Simulation summary

crystal & symmetry & system & theory & remark & conduction band minimum below the vacuum level [eV] & observed \\
\hline
Sn3SSe2 & P-3m1 & (10-10) surface, 14.4 Å film & DFT (PBE) & - & 4.17 & - \\
A-type Lu₂O₃ (0001) surface & - & 17.3 Å film & r2SCAN+D3(BJ) & - & 2.35 & Lu2O3 (Ia-3): electron affinity 2 eV \\
Na₂ThF₆ (10-10) surface & P-62m & 15.6 Å film & r2SCAN+D4 & - & 1.10 & - \\
In2GaSb3 & P3m1 & (11-20) surface, 4.5 Å film & DFT (PBEsol) & - & 3.83 & - \\
alpha-V₂O₅ & Pmmn & two-dimensional (2D) nanosheet, 1 layer & optB88-vdW & - & 6.86 & V2O5 (Pmmn): electron affinity 6.46 eV \\
Bi₂S₃ & R-3m & two-dimensional (2D) nanosheet, 3 layers & r2SCAN+rVV10 & - & 5.29 & - \\
BiSbSe₃ & - & substitutional P on the Se site (next to 3 Sb) in a sheet, 1 in 21 & HSEsol & doubtful & 5.83 & - \\
InSb₃Se₃TeS₂ & - & two-dimensional (2D) nanosheet & PBE+D3 & doubtful & 4.61 & - \\
TlSbTe2 & R-3m & (11-20) surface, 9.0 Å film & DFT (PBE) & - & 3.70 & - \\
SnGeO4 & Cmmm & (010) surface, 6.6 Å film & DFT (PBE) & - & 6.42 & - \\
MoSSe & P-3m1 & two-dimensional (2D) nanosheet, 3 layers & PBE+D3(BJ) & doubtful & 3.87 & - \\
zinc-blende CdTe (1 1 0) surface & - & 11.7 Å film & revPBE & - & 3.89 & CdTe (zinc blende, F-43m): electron affinity 4.28 eV (300 K) \\